Sn₂PtS₆ (space group C2/m, #12)
functional: r2SCAN+D3(BJ)
heat of formation: -0.6 eV atom⁻¹

CaMgAl₄ (space group F4̄3m, #216), Cd-on-Al substitution, 6.25% Cd
functional: OFR2
mean density of states in a window of roughly ±0.4 eV centred on EF: 0.507 states/eV per atom

Zr4NbPd3 (space group P4/mmm), (110) surface, 12.0 Å film
functional: DFT (r2SCAN)
surface formation energy: 1.7 J m⁻²

Ca₄PtAu (space group P4/mmm, #123), (101) face, 16.2 Å film
functional: hybrid DFT (HSE06)
remark: doubtful: it includes the strain energy of another functional's geometry
surface formation energy: 0.4 J m⁻²

VSnPt2Se8 (space group P2/m), Bi substituting for Sn, 1 in 4
functional: hybrid DFT (HSE06)
remark: doubtful: the cells may differ in a second way, such as a distortion that only some of them made, so their differences needn't come from the stated change
total spin moment per cell: 5.609 Bohr magnetons
maximum atom-resolved spin moment: 1.708 Bohr magnetons

Zr₂S₃ (space group R3̄, #148), (112̄0) face, 6.1 Å film
functional: DFT (r2SCAN)
surface formation energy: 0.7 J m⁻²

TaW₃S₄Se₄ (space group Pm, #6)
functional: rVV10
mean density of states in a window of roughly ±0.4 eV centred on EF: 0.309 states/eV per atom

HfTi3C2N2 (space group R3m), (11-20) surface, 6.1 Å film
functional: DFT (PBEsol)
vacuum work function: 3.5 eV

Mg₄PdAg₂Sn (space group R3̄m, #166)
functional: DFT (r2SCAN)
mean density of states in a window of roughly ±0.4 eV centred on EF: 0.265 states/eV per atom

Hf₂ZrNbN₄ (space group P6̄m2, #187), (112̄0) face, 4.6 Å film
functional: hybrid DFT (HSE06)
remark: doubtful: it includes the strain energy of another functional's geometry
surface formation energy: 2.5 J m⁻²

Mg₂IrSi₂ (space group P4/mbm, #127), neutral Mg-site vacancy, 40-atom cell
functional: hybrid DFT (HSE06)
mean density of states in a window of roughly ±0.4 eV centred on EF: 0.179 states/eV per atom

Ta₅Ru₃ (space group P4/mmm, #123), (110) face, 6.7 Å film
functional: DFT (r2SCAN)
vacuum work function: 4.5 eV

lanthanum indium oxide (LaInO₃) (space group P2₁/m, #11), (010) face, 4.1 Å film
functional: r2SCAN+SOC
E_vac − E_CBM: 2.4 eV

La₂Rh₃PtP₄ (space group C222, #21)
functional: vdW-DF2
mean density of states in a window of roughly ±0.4 eV centred on EF: 0.553 states/eV per atom

Fe2B2O5 (space group P-1), Si substituting for B (site 1 of 2), 1 in 8
functional: DFT (PBEsol)
mean density of states in a window of roughly ±0.4 eV centred on EF: 0.157 states/eV per atom
spin polarization P close to the Fermi level: -99.78 %
total spin moment per cell: 31 Bohr magnetons
maximum atom-resolved spin moment: 3.421 Bohr magnetons

Co₃NiCu₂ (space group P6̄m2, #187), (112̄0) face, 6.2 Å film
functional: hybrid DFT (HSE06)
remark: doubtful: the cells may be in different spin or electronic states, so their differences needn't come from the stated change
mean density of states in a window of roughly ±0.2 eV centred on EF: 0.218 states/eV per atom
spin polarization P close to the Fermi level: -3.69 %

CoNiCu2 (space group R3m), neutral Cu-on-Ni antisite, 36-atom cell
functional: SOGGA
mean density of states in a window of roughly ±0.4 eV centred on EF: 0.870 states/eV per atom
spin polarization P close to the Fermi level: -56.85 %
total spin moment per cell: 18.67 Bohr magnetons
maximum atom-resolved spin moment: 1.617 Bohr magnetons

SnSiGeSe₆ (space group C2, #5)
functional: hybrid DFT (HSE06)
ΔE_mix vs. C2/c SnGe₂Se₆ and C2/c SnSi₂Se₆: -1.191 meV per atom

alpha-gallium sesquioxide, B-on-Ga substitution, 1 in 16
functional: r2SCAN+D3(BJ)
calculated largest gap near EF: 3.373 eV
calculated energy gap between occupied and unoccupied states: 3.373 eV
experiment: undoped Ga2O3 (α, corundum, R-3c): band gap = 5.1 eV

GaAl₄N₅ (space group Cm, #8), neutral Ga-site vacancy, 50-atom cell
functional: r2SCAN+D3(BJ)
total spin moment per cell: 3 Bohr magnetons
maximum atom-resolved spin moment: 0.545 Bohr magnetons

MnCo3 (space group P-6m2), (11-20) surface, 4.9 Å film
functional: MEAM (force field)
surface formation energy: 1.9 J m⁻²

zinc diarsenide (ZnAs₂) (space group I4₁22, #98), neutral Zn-site vacancy, 24-atom cell, As-rich
functional: SevenNet-0 (machine-learned potential)
energy of formation: 0.1 eV

Ga2TeSe (space group P3m1), sheet, 3 layers
functional: PBEsol+D3(BJ)
remark: doubtful
E_vac − E_CBM: 3.8 eV

Co4Pt3Ni (space group Immm), (010) surface, 7.5 Å film
functional: hybrid DFT (HSE06)
remark: doubtful: it includes the strain energy of another functional's geometry
surface formation energy: 1.7 J m⁻²